| Crystal | Space group | Case | Method | Remark | Result |
|---|---|---|---|---|---|
| AlGaTi₄N₂ | P-6m2 | temperature: 300, mass of: Ga, mass: 27.0 | Boltzmann equation in r²SCAN, with Ga's mass set to 27 | without scattering by electrons; metallic, and in good metals electrons carry most of the heat; the lattice part leaves out scattering by electrons, so may be too high | b-axis lattice thermal conductivity at 300 K (BTE, r2SCAN) with the atomic mass of one element changed 32.55 W/(m·K); c-axis lattice thermal conductivity at 300 K from the Boltzmann transport equation in r2SCAN with the atomic mass of one element altered 18.92 W/(m·K) |
| K3In4Bi4 | Immm | (100) surface | r²SCAN+rVV10 | - | surface energy γ 0.40 J/m2 |
| Ag2SnTe2S | Cmc21 | - | r²SCAN+rVV10 | - | mass density 5.80 g/cm3; energy above the lowest-energy combination of other phases 70 meV/atom; energy of cohesion 3.12 eV atom⁻¹ |
| Zr10Ga3Bi3 | P-62m | - | the Boltzmann equation for a metal (on r²SCAN's electron-phonon coupling, with PBEsol's spin-orbit correction) | - | r2SCAN electron mean free path at 300 K, including any spin-orbit correction 3.8 nm; phonon-limited electrical resistivity at 300 K (r2SCAN, including any spin-orbit correction) 80.23 μΩ cm; r2SCAN square-wire resistivity ρ (w = 8 nm, T = 300 K, any SOC correction included) 65.3 μΩ cm; electron mean free time in the Drude model at 300 K 10.6 fs; maximum-to-minimum directional resistivity ratio from r2SCAN with any spin-orbit coupling correction 2.06; minimum over directions of the phonon-limited resistivity ρ at 300 K (r2SCAN, with SOC correction if any) 52.73 μΩ cm |